Calculated properties

Task: estimate the TASK result for the V_O + 2H defect close to the orthorhombic Hf0.5Zr0.5O2(100)/amorphous SiO2 interface (in o-Hf0.5Zr0.5O2, 3.0 Å away from interface 1) (remark: one site in one model; the passivant doesn't stay bonded at the defect; a nearby site is lower; a lower state of another sort isn't counted; its depth differs with its charge; the same calculation in HSE06 missed its lab check).
Answer: ε(+4/+2) − E_VBM (orthorhombic Hf0.5Zr0.5O2) 2.16 eV